Calculated properties

wurtzite GaN (P6_3mc), manganese–beryllium complex (Mn_{Ga}–Be_{i}), charge +1, spin 5/2, about Cs symmetry, nucleus: Mn with 4 N at 1.97 to 2.18 Å and 1 Be at 2.28 Å, part of the defect and with the most spin
functional: DD-PBE0 on HSE06 geometries
remark: not checked against measurements; the sign means little, as η is near 1
⁵⁵Mn quadrupole coupling constant C_Q: -73.0 MHz